Simulation summary

With r2SCAN, we obtain for B2 Mg1 O6 Pt1 (R-3) a calculated density of 6.07 g cm⁻³ and a cohesive energy per atom of 5.81 eV per atom.

With r²SCAN+rVV10, we obtain for Au1 Cs2 Pd1 (P-3m1) a calculated density of 6.39 g cm⁻³, a decomposition energy ΔEd (compound minus competing phases) of 17 meV/atom, a cohesive energy per atom of 2.61 eV per atom and a DOS(EF) of 0.14 per eV per atom.